DFT-PBE run on Na3As-type Rb3As (space group P63/mmc), (0001) surface, 21.8 Å film finished: average nearest-neighbor distance ⟨d_NN⟩ = 3.598 Å, separation of the film's two opposite outermost atomic planes = 20.16 Å, minimum interatomic distance = 3.565 Å